SevenNet-0 (machine-learned potential) gives HgMgTe3Zn (Pm, #6) an E_rel (reference: P3m1 ordering, 33% unlike pairs) of 6.242 meV/atom.